According to HSE06@PBE, a sheet of WMoS4 (-0.75% uniaxial strain in its plane, at right angles to a shortest lattice vector) has an electron affinity of 3.56 eV.
According to hybrid DFT (HSE06), a sheet of Sc2In2SeS3Te2 (remark: doubtful) has an electron affinity of 5.11 eV.
According to DFT (PBE), an isolated sheet of W2MoS6 (biaxial strain ε_∥ = -1%) has an electron affinity of 3.91 eV.
According to PW91, an isolated sheet of CrCl3 (at the lattice parameters of CrBr3) has an electron affinity of 5.50 eV.
According to DFT (PBE), an isolated sheet of LiAlI4 has an electron affinity of 4.20 eV.
According to hybrid DFT (HSE06), an isolated sheet of ScGeBiS4 (remark: doubtful) has an electron affinity of 5.20 eV.
At the DFT (PBE) level, a sheet of InS (on the lattice of InSe) shows an electron affinity of 3.91 eV.
According to DFT (PBEsol), an isolated sheet of Sb2SeS2 has an electron affinity of 3.84 eV.
At the DFT (PBE) level, an isolated sheet of GeBrI (biaxial strain ε_∥ = +1.5%) (remark: doubtful) shows an electron affinity of 4.15 eV.
According to HSE06@PBE, an isolated sheet of ZrS2 has an electron affinity of 4.82 eV.
According to DFT (PBEsol), an isolated sheet of WSSe has an electron affinity of 3.69 eV.
According to PBE0@PBE, a sheet of PbZnSe2 (remark: doubtful) has an electron affinity of 4.37 eV.
At the PBE+D3 level, an isolated sheet of AsSbSe2Te shows an electron affinity of 4.68 eV.
According to WC, an isolated sheet of Hf3S4Se2 (biaxial strain ε_∥ = -1.5%) (remark: doubtful) has an electron affinity of 5.05 eV.
According to DFT (PBE), an isolated sheet of Sb2S3 (biaxial strain ε_∥ = +2.25%) has an electron affinity of 4.43 eV.
At the DFT (PBE) level, an isolated sheet of SnSb2Te4 (biaxial strain ε_∥ = +3%) shows an electron affinity of 4.70 eV.
According to DFT (PBE), an isolated sheet of PbBi2Te4 has an electron affinity of 4.34 eV.
According to DFT (r2SCAN), an isolated sheet of Bi2Sb2SeS3Te2 has an electron affinity of 4.69 eV.
According to PBEsol+D3(BJ), an isolated sheet of Zn3Pb2SiCl18 has an electron affinity of 6.19 eV.
At the DFT (PBEsol) level, a sheet of Zr2P2ClBr (+1% biaxial strain in its plane) (remark: doubtful) shows an electron affinity of 4.04 eV.
At the DFT (PBE) level, an isolated sheet of SnO (biaxial strain ε_∥ = +1%) shows an electron affinity of 2.40 eV.
At the hybrid DFT (HSE06) level, a sheet of Sb6SSe2Te6 (remark: doubtful) shows an electron affinity of 4.11 eV.
According to hybrid DFT (HSE06), an isolated sheet of WS2 has an electron affinity of 3.80 eV.
At the PW91 level, an isolated sheet of GeSSe (+2.4% in-plane uniaxial strain perpendicular to the shortest lattice vector, other dimensions fixed) (remark: doubtful) shows an electron affinity of 5.73 eV.
At the rVV10 level, a sheet of WMoSeTe3 (remark: doubtful) shows an electron affinity of 3.71 eV.
At the RPBE level, an isolated sheet of InTeI (+1.5% uniaxial strain along the shortest lattice vector) shows an electron affinity of 4.16 eV.
At the DFT (PBE) level, an isolated sheet of Al2BN3 (biaxial strain ε_∥ = -2%) shows an electron affinity of 1.97 eV.
At the PBE+D3(BJ) level, a sheet of BiSbTe3 (+1.5% biaxial strain in its plane) shows an electron affinity of 4.53 eV.
According to PBE+D3(BJ), an isolated sheet of Sb4Se3Te3 (biaxial strain ε_∥ = +1.5%) (remark: doubtful) has an electron affinity of 4.42 eV.
According to PW91+SOC, an isolated sheet of Zn2PCl (at the lattice parameters of Zn2PBr) (remark: doubtful) has an electron affinity of 4.14 eV.
According to DFT (PBE), an isolated sheet of InOCl (biaxial strain ε_∥ = +1.2%) has an electron affinity of 5.30 eV.
According to DFT (PBEsol), an isolated sheet of GeSb2Te4 (remark: doubtful) has an electron affinity of 4.69 eV.